trigonal Al2Ge2La (10-12) surface [#164] by r²SCAN+rVV10 → E_surf 0.9 J m-2
Mg2HgCdSe4 [P-4m2] by r²SCAN+rVV10 → formation energy from the elements -1.0 eV/atom
ThFe4Al8 [I4/mmm], (100) surface by RPBE → adsorption energy of atomic oxygen at the GGA-RPBE level -1.76 eV, adsorption energy of atomic nitrogen at the GGA-RPBE level -1.50 eV, RPBE adsorption energy difference E_ads(N) − E_ads(O) 0.268 eV
monoclinic Ba8Nb15O48Sb [#8] by r²SCANh → theoretical bandgap 3.6 eV
orthorhombic CuPdSr [#74] by r²SCAN → volume per atom 19 A^3/atom
rhombohedral Ta4V9 (20-25) surface [#166] by r²SCAN → E_vac − EF 4.2 eV
HoPtIn [P-62m] by r²SCAN → shear modulus μ 37 GPa, elastic modulus (E) 99 GPa
Al5La3O12 garnet by r²SCAN → mass density 5.18 g/cm³, energy above the lowest-energy combination of other phases 70 meV/atom, crystal binding energy relative to isolated atoms 6.66 eV/atom
cubic Nb2PdSn [#225] by r²SCAN → net magnetic moment μ 0.0 μB per atom
Mn2RuGe [I-4m2] by r²SCAN → shear modulus μ 74 GPa, elastic modulus (E) 191 GPa
tetragonal HgK2SnTe4 [#121] by r²SCAN+rVV10 → mass density 5.58 g/cm³, energy above the lowest-energy combination of other phases -24 meV/atom, crystal binding energy relative to isolated atoms 2.70 eV/atom
Ni3Rh2 [Immm] by r²SCAN → average vacancy-set energy 1.61 eV
Ga4SnSb2Te [I-42m], interstitial H by r²SCAN+rVV10 → excess volume of the cell with one added H atom over the pristine cell 19.2 Å3, Δμ_tot of the cell upon incorporation of a single H atom 0.00 Bohr magnetons
Dy5Zn3 [I4/mcm], (310) surface by r²SCAN → E_vac − EF 3.2 eV
rhombohedral CN3Zr4 [#166] by GGA-PBEsol → theoretical bandgap 0.0 eV
orthorhombic AgO8Ta3 (011) surface [#72] by HSE06, as a correction to r²SCAN (remark: about 1.1 eV less on a face of like energy) → HSE06 electron affinity 4.43 eV, HSE06 depth of the valence band maximum below the vacuum level 8.15 eV
orthorhombic BaMgSi [#62] by r²SCAN+rVV10 → elongation of the crystal's equilibrium form 1.3, equilibrium morphology flatness 1.07, dominant facet family's share of the equilibrium crystal shape (ECS) area 45 %, average surface energy γ_avg of the Wulff particle 0.74 J m-2, energy of formation of a 5 nm nanocrystal -0.277 eV/atom, equilibrium crystal shape (ECS) sphericity Ψ 0.925
SrBi2O(BO3)2 [P63/m] by r²SCAN → volume per atom 13 A^3/atom
monoclinic Al13Rh4 (20-1) surface [#12] by r²SCAN → E_surf 1.4 J m-2
tetragonal AlCuGeSe4 [#82] by r²SCAN+rVV10 → net magnetic moment μ 0.0 μB per atom
SrEuMnO4 [I4mm] by r²SCAN → volume per atom 13 A^3/atom
A15 IrV3 (211) surface by r²SCAN+rVV10 → E_surf 3.7 J m-2
cubic O3SrV [#221] by GGA-PBEsol (remark: the magnetic order is undecided) → net magnetic moment μ 0.0 μB per atom
Cs2Sn2O3 [I213] by DD-RSH-CAM with spin-orbit coupling → theoretical bandgap 2.9 eV